First-principles data

r2SCAN+rVV10 run on ordered WS1.25Se0.75 in No. 6, ordered Pm structure with 25% unlike-atom pairs (remark: doubtful: it includes the strain energy of another functional's geometry) finished: total energy minus that of the Pm configuration in which 45% of pairs are unlike = 4.493 meV/atom